crystal  symmetry  case  method  calculated E_gap [eV]
NaClF  I4/mmm  +0.8% isotropic strain within the (110) plane  hybrid DFT (HSE06)  3.62
Mg2Pb5S5Se2  Cm  -3% uniaxial strain along [010], other dimensions held  GW (G0W0 from PBEsol)  0.62